Computed values

Crystal; Space group; Functional; Result
Tl2AgVCl6; C2/m; r2SCAN+U+rVV10; "Tl 6s PDOS per atom integrated over occupied states 2.0; VBM-referenced center of mass of the occupied Tl 6s partial DOS -3.64 eV; Tl 6p PDOS per atom integrated over occupied states 0.7; Ag 4d PDOS per atom integrated over occupied states 9.9; VBM-referenced center of mass of the occupied Ag 4d partial DOS -1.80 eV; V 3d PDOS per atom integrated over occupied states 3.4"
Cs4Au2BiAs; No. 38; r2SCAN+rVV10; "Bi 6p PDOS per atom integrated over occupied states 4.4; VBM-referenced center of mass of the occupied Bi 6p partial DOS -1.33 eV; As 4s PDOS per atom integrated over occupied states 1.8; VBM-referenced center of mass of the occupied As 4s partial DOS -10.02 eV; As 4p PDOS per atom integrated over occupied states 4.4; VBM-referenced center of mass of the occupied As 4p partial DOS -1.62 eV"
CaCo2SiAs; No. 107; r2SCAN meta-GGA; "As 4p PDOS per atom integrated over occupied states 4.0; occupied As 4p band center relative to the Fermi level -4.37 eV"
Y4RhSn8; No. 25; r2SCAN meta-GGA; "Y 4d PDOS per atom integrated over occupied states 2.2; occupied Y 4d band center relative to the Fermi level -2.11 eV; Rh 4d PDOS per atom integrated over occupied states 8.5; occupied Rh 4d band center relative to the Fermi level -2.67 eV; Sn 5s PDOS per atom integrated over occupied states 1.4; occupied Sn 5s band center relative to the Fermi level -7.37 eV"
LaAg2Au2; No. 139; r2SCAN meta-GGA; "La 5d PDOS per atom integrated over occupied states 2.2; occupied La 5d band center relative to the Fermi level -2.75 eV; La 4f PDOS per atom integrated over occupied states 0.2; occupied La 4f band center relative to the Fermi level -2.68 eV; Ag 4d PDOS per atom integrated over occupied states 9.9; occupied Ag 4d band center relative to the Fermi level -4.60 eV"
Ca2Mg5Pt3; No. 36; r2SCAN meta-GGA; "Pt 5d PDOS per atom integrated over occupied states 9.6; occupied Pt 5d band center relative to the Fermi level -3.21 eV"
InO2H; Pnnm; r2SCAN meta-GGA; "H 1s PDOS per atom integrated over occupied states 0.4; VBM-referenced center of mass of the occupied H 1s partial DOS -5.35 eV"
MnFe3Cr2(PO4)6; No. 1; r2SCAN+U; "Mn 3d PDOS per atom integrated over occupied states 4.9; VBM-referenced center of mass of the occupied Mn 3d partial DOS -3.69 eV; Fe 3d PDOS per atom integrated over occupied states 5.6; VBM-referenced center of mass of the occupied Fe 3d partial DOS -6.26 eV; Cr 3d PDOS per atom integrated over occupied states 4.0; VBM-referenced center of mass of the occupied Cr 3d partial DOS -3.15 eV"